Computed values

[PET-OMat-S (machine-learned potential)] Y3InN (Pm-3m, cubic), under biaxial strain of +2.25% in the (001) plane: E(ε) − E(0) = 12.84 meV/atom, avg. in-plane stress (+ = tension) = 3.874 GPa
[N12] Ag2ZnSnS4 (Pc), +1.5% biaxial strain in the (001) plane, other dimensions held: E(ε) − E(0) = 3.456 meV/atom, avg. in-plane stress (+ = tension) = 1.899 GPa
[DFT (PBEsol)] BeZn3Te4 (P-43m, cubic), under biaxial strain of +1.5% in the (001) plane: E(ε) − E(0) = 2.617 meV/atom, avg. in-plane stress (+ = tension) = 1.074 GPa
[spline MEAM (force field)] open-framework silicon (Si24), +1.6% [010] uniaxial strain: E(ε) − E(0) = 1.486 meV/atom, uniaxial tensile stress (negative in compression) = 1.177 GPa
[MACE-MPA-0 (machine-learned potential)] D022 NbAl3 (I4/mmm), -1.6% biaxial strain in the (110) plane: E(ε) − E(0) = 10.85 meV/atom, avg. in-plane stress (+ = tension) = -7.313 GPa
[DFT (PBEsol)] K4SeSO6 (P3m1, trigonal), under biaxial strain of -2% in the (0001) plane: E(ε) − E(0) = 2.763 meV/atom, avg. in-plane stress (+ = tension) = -1.214 GPa
[DFT-LDA] MgLi2SiTe4 (I-42m, tetragonal), -1% [100] uniaxial strain: E(ε) − E(0) = 0.190 meV/atom, uniaxial tensile stress (negative in compression) = -0.202 GPa
[r2SCAN meta-GGA] cubic CsYbCl3, +2.4% strain along the [110] axis, no transverse cell relaxation: E(ε) − E(0) = 2.698 meV/atom, uniaxial tensile stress (negative in compression) = 1.101 GPa